Simulation summary

Task: estimate the RPBE//rev-vdW-DF2 result for Al(CH3)2F adsorbed on the Al/Ru-terminated RuAl(110) surface (remark: the same calculation in rev-vdW-DF2 missed its lab check on binding energies; some starts fell apart, so it may be short-lived).
Answer: harmonic free energy of adsorption at 10 Pa (200 °C) 0.57 eV, harmonic free energy of adsorption at 10 Pa (300 °C) 0.85 eV and harmonic free energy of adsorption at 10 Pa (400 °C) 1.12 eV

Q: What does PBEsol on rescaled r2SCAN geometries give for a freestanding nanowire (growth direction [100], diameter 0.59 nm) of cubic AuAl2 (space group Fm-3m) (longitudinal transport at 300 K, one 9-atom Al6Au3 unit per period) (remark: not checked against measurements; partly reconstructed from the ideal cut; run without spin, though it may be magnetic)?
A: The ballistic conductance (Fermi level shifted by -0.2 eV) is 1.18 G₀, the ballistic conductance (Fermi level shifted by -0.1 eV) is 1.61 G₀, the ballistic conductance (Fermi level shifted by +0.1 eV) is 1.93 G₀ and the ballistic conductance (Fermi level shifted by +0.2 eV) is 1.81 G₀.

Task: estimate the DFT-PBEsol result for S on N's site next to a vacancy of N in θ-TaN (space group P-6m2) (in the lowest form on its migration path) (remark: a rival form or path lies close; not checked against measurements).
Answer: relaxation volume 8.8 Å³

Q: What does HSE06 on r2SCAN+rVV10 geometries give for 2H-phase MoS2 (P63/mmc) with 6.25% substitution of Sb for S (dopant density 2.3×10²¹ cm⁻³) (periodically doped bulk layered solid, neutral dopants, cell held at the pristine r2SCAN+rVV10 size and shape, no spin-orbit interaction) (remark: not checked against measurements; its carriers just fill a band of the ordered array, and might be free in a random alloy)?
A: The shift on doping of the lowest level into which the conduction band edge splits (minority spin) is -0.021 eV, the spectral weight of the lowest level into which the conduction band edge splits (minority spin) is 56 %, the shift on doping of the second-lowest level into which the conduction band edge splits (minority spin) is 0.048 eV, the spectral weight of the second-lowest level into which the conduction band edge splits (minority spin) is 20 %, the shift on doping of the third-lowest level into which the conduction band edge splits (minority spin) is 0.143 eV and the spectral weight of the third-lowest level into which the conduction band edge splits (minority spin) is 15 %.